Calculated properties

orthorhombic ordered Mg0.25Zn0.75O in Pmm2 (-2% biaxial strain in the (001) plane) was studied in PET-OMat-S (machine-learned potential), where its lowest optical phonon frequency at Γ (imaginary shown as negative) equals 90.11 cm^-1. Within SevenNet-l3i5+D3(BJ) (machine-learned potential), cubic potassium hexachloroniobate(V) in F-43m (+0.8% biaxial strain in the (001) plane) is found to have a lowest optical phonon frequency at Γ (imaginary shown as negative) of -28.41 cm^-1. Within MACE-MPA-0 (machine-learned potential), orthorhombic BiVO2Se2 in Cmmm is found to have a lowest optical phonon frequency at Γ (imaginary shown as negative) of -133.3 cm^-1. Within GGA-PBE, cubic La4SbBi3 in Pm-3m (remark: doubtful: the k-mesh, or the interpolation on it, may be too coarse) is found to have a lowest optical phonon frequency at Γ (imaginary shown as negative) of -41.63 cm^-1.